DFT results

4H-PbI<sub>2</sub>, atomically thin sheet, 4L by HSE06@PBE => ionization potential 6.6 eV